CuPt2Co (Pmmm) by SCAN → density of states within about 0.2 eV of the Fermi energy 0.571 states/eV per atom, ⟨v_F⟩ 4.946 10⁵ m/s, spin polarization ratio near the Fermi energy -38.92 %, largest atomic spin magnetic moment 2.242 μ_B